DFT results

formula	symmetry	method	result
Ba2RhAuGa	P4/nmm	r2SCAN	mean Bader charge (Ba) 1.20 e; mean Bader charge (Rh) -0.81 e; mean Bader charge (Au) -1.34 e; mean Bader charge (Ga) -0.24 e
monoclinic InSc₂La₈	C2/m	r2SCAN	bulk modulus 30 GPa
Cs2Cu2TiS4	P42/mcm	r2SCAN+rVV10	mean Bader basin volume (Cs) 33.3 Å³; mean Bader basin volume (Cu) 14.1 Å³; mean Bader basin volume (Ti) 9.6 Å³; mean Bader basin volume (S) 28.2 Å³
K2GaI3	Immm	r2SCAN+rVV10	distance to the next valence band 1.03 eV